At the r2SCAN+rVV10 with HSE06 band edges level, monolayer ZrSe2 stacked on monolayer HfSSe shows a conduction-band offset (ZrSe2 minus HfSSe) of -0.118 eV. According to r2SCAN+rVV10 with HSE06 band edges, GaTe on ZrNI has a conduction-band offset (GaTe minus ZrNI) of 0.727 eV. According to r2SCAN+rVV10 with HSE06 band edges, HfSe2 on In2Se3-oct has a conduction-band offset (HfSe2 minus In2Se3-oct) of 0.600 eV. At the r2SCAN+rVV10 with HSE06 band edges level, monolayer LaOBr stacked on monolayer ZrNBr shows a conduction-band offset (LaOBr minus ZrNBr) of 2.06 eV.